With HISS, we obtain for Al on Zr's site near the interface of amorphous ZrO2 on amorphous Al2O3 (1.3 Å into the amorphous ZrO2 from interface 1, at a site bonded to 7 O) (remark: one site in one model; a metastable level in HSE06; involves a charge at which the stack's own anions bond to each other; not converged with the cell's size; the same calculation in HSE06 missed its lab check) a (+1/0) charge transition level above the a-ZrO2 VBM of 3.10 eV.